Simulation summary

When the Li-Ga pair (Li_Mg–Ga_Mg) in rock-salt magnesium monoxide (charge -1, spin 1/2, about C2v symmetry, nucleus: Mg with 6 O at 2.02 to 2.11 Å, 4.36 Å from the atom with the most spin, mean of 2 alike) is calculated with DD-PBE0 on HSE06 geometries (remark: this charge is never the stable one), the quadrupole coupling eQVzz/h of ²⁵Mg is -5.25 MHz and the net spin on the atom (in its Voronoi cell) is 0.009 electrons. We ran hybrid DFT (HSE06) on the Mg-Mg pair (Mg_Hf–Mg_Hf) in ferroelectric orthorhombic hafnium(IV) oxide (charge -1, spin 1/2, about C1 symmetry, nucleus: Mg with 7 O at 1.95 to 2.35 Å, part of the defect, 2.06 Å from the atom with the most spin) (remark: this charge is never the stable one; the electron may be partly the host's own; the sign means little, as η is near 1) and found that its quadrupole coupling eQVzz/h of ²⁵Mg is 5.87 MHz and its field-gradient asymmetry η is 0.99. When the Mg-Mg pair (Mg_Ga–Mg_Ga) in wurtzite gallium mononitride (charge -1, spin 1/2, about Cs symmetry, nucleus: Mg with 4 N at 2.00 to 2.14 Å, part of the defect, 2.14 Å from the atom with the most spin) is calculated with PBEsol on HSE06 geometries, the quadrupole coupling eQVzz/h of ²⁵Mg is 9.65 MHz and the net spin on the atom (in its Voronoi cell) is 0.011 electrons. We ran hybrid DFT (HSE06) on the O-Mg pair (O_N–Mg_B) in h-boron nitride (P63/mmc, hexagonal) (at the measured lattice, charge +1, spin 1/2, about Cs symmetry, nucleus: Mg with 1 O at 1.95 Å and 3 N at 1.95 to 2.12 Å, part of the defect, 1.95 Å from the atom with the most spin) and found that its quadrupole coupling eQVzz/h of ²⁵Mg is -11.8 MHz, its field-gradient asymmetry η is 0.51, its net spin on the atom (in its Voronoi cell) is -0.001 electrons, its net s spin on the atom (in its PAW sphere) is -0.004 electrons and its net d spin on the atom (in its PAW sphere) is 0.004 electrons. When the Mg-Ga pair (Mg_Al–Ga_Al) in sapphire (aluminum(III) oxide) (charge +2, spin 3/2, about C1 symmetry, nucleus: Mg with 6 O at 1.89 to 2.22 Å, part of the defect, 3.25 Å from the atom with the most spin) is calculated with DD-PBE0 on HSE06 geometries, the quadrupole coupling eQVzz/h of ²⁵Mg is 14.9 MHz and the net spin on the atom (in its Voronoi cell) is -0.003 electrons. We ran hybrid DFT (HSE06) on the vacancy-Mg pair (V_C–Mg_C) in carbon (Fd-3m, cubic) (charge -2, spin 1, about D3d symmetry, nucleus: Mg with 6 C at 2.06 to 2.07 Å, part of the defect, 2.06 Å from the atom with the most spin) and found that its quadrupole coupling eQVzz/h of ²⁵Mg is -8.74 MHz, its field-gradient asymmetry η is 0.00, its net spin on the atom (in its Voronoi cell) is 0.048 electrons, its net s spin on the atom (in its PAW sphere) is -0.009 electrons, its net p spin on the atom (in its PAW sphere) is -0.013 electrons and its net d spin on the atom (in its PAW sphere) is 0.050 electrons. We ran hybrid DFT (HSE06) on the Mg-Ga pair (Mg_In–Ga_In) in bixbyite diindium trioxide (Ia-3, cubic) (charge 0, spin 1/2, on the In site with 6 O at a mean 2.18 Å and the In site with 6 O at a mean 2.19 Å, about C1 symmetry, nucleus: Mg with 6 O at 2.09 to 2.19 Å, part of the defect, 2.15 Å from the atom with the most spin) (remark: a lower, rearranged state exists) and found that its quadrupole coupling eQVzz/h of ²⁵Mg is -4.42 MHz, its field-gradient asymmetry η is 0.67, its net spin on the atom (in its Voronoi cell) is -0.007 electrons, its net s spin on the atom (in its PAW sphere) is -0.002 electrons and its net p spin on the atom (in its PAW sphere) is -0.001 electrons. We ran r2SCAN on HSE06 geometries on the Sr-Mg pair (Sr_Hf–Mg_Hf) in ordered Hf0.5Zr0.5O2 (Pc, monoclinic) (polar orthorhombic phase, Hf and Zr in alternate (001) planes, charge -1, spin 1/2, about C1 symmetry, nucleus: Mg with 7 O at 1.92 to 2.31 Å, part of the defect, 2.13 Å from the atom with the most spin) (remark: this charge is never the stable one) and found that its quadrupole coupling eQVzz/h of ²⁵Mg is -9.84 MHz and its net spin on the atom (in its Voronoi cell) is -0.004 electrons. We ran hybrid DFT (HSE06) on the N-Mg pair (N_O–Mg_Ti) in anatase titanium(IV) oxide (I41/amd, tetragonal) (charge 0, spin 1/2, about Cs symmetry, nucleus: Mg with 5 O at 1.95 to 2.09 Å, part of the defect, 2.71 Å from the atom with the most spin) and found that its quadrupole coupling eQVzz/h of ²⁵Mg is 10.5 MHz, its field-gradient asymmetry η is 0.38 and its net spin on the atom (in its Voronoi cell) is -0.001 electrons. When Mg on Si's site next to interstitial F in 4H-SiC (P63mc) (4H polytype, charge 0, spin 1/2, on the quasi-cubic site of Si, about Cs symmetry, nucleus: Mg with 1 F at 1.79 Å, 4 C at 2.02 to 2.29 Å and 3 Si at 2.56 to 2.64 Å, part of the defect, 2.19 Å from the atom with the most spin) is calculated with DD-PBE0 on HSE06 geometries, the quadrupole coupling eQVzz/h of ²⁵Mg is -16.9 MHz and the net spin on the atom (in its Voronoi cell) is 0.043 electrons. We ran hybrid DFT (HSE06) on the Mg-C pair (Mg_Zr–C_O) in monoclinic zirconium(IV) oxide (P21/c, monoclinic) (charge -1, spin 1/2, on the O site with 3 Zr at a mean 2.09 Å, about C1 symmetry, nucleus: Mg with 6 O at 2.03 to 2.43 Å and 1 C at 2.50 Å, part of the defect, 2.5 Å from the atom with the most spin) (remark: this charge is never the stable one) and found that its quadrupole coupling eQVzz/h of ²⁵Mg is -4.91 MHz, its field-gradient asymmetry η is 0.81 and its net spin on the atom (in its Voronoi cell) is 0.003 electrons. We ran PBEsol on HSE06 geometries on the Mg-Ge pair (Mg_Si–Ge_Si) in β-trisilicon tetranitride (charge -1, spin 1/2, about Cs symmetry, nucleus: Mg with 4 N at 1.92 to 2.00 Å, part of the defect, 2.0 Å from the atom with the most spin) and found that its quadrupole coupling eQVzz/h of ²⁵Mg is 8.42 MHz and its net spin on the atom (in its Voronoi cell) is -0.001 electrons. We ran hybrid DFT (HSE06) on the Mg-Li pair (Mg_Zn–Li_Zn) in indium gallium zinc oxide (P2/m, monoclinic) (Ga and Zn ordered in rows, charge 0, spin 1/2, about C1 symmetry, nucleus: Mg with 5 O at 1.97 to 2.17 Å, part of the defect, 4.1 Å from the atom with the most spin) and found that its quadrupole coupling eQVzz/h of ²⁵Mg is -2.63 MHz, its field-gradient asymmetry η is 0.45 and its net spin on the atom (in its Voronoi cell) is 0.000 electrons.